First-principles data

| crystal | symmetry | theory | refractive index at long wavelengths | electronic permittivity | refractive index at 589 nm | birefringence at long wavelengths | birefringence at 589 nm | onset of direct absorption at 1 per μm [eV] |
|---|---|---|---|---|---|---|---|---|
| KGdMnTe3 | Cmcm, #63 | r²SCAN+rVV10 shifted to the HSE06 gap | 2.57 | 6.60 | 2.94 | 0.205 | 0.419 | 2.40 |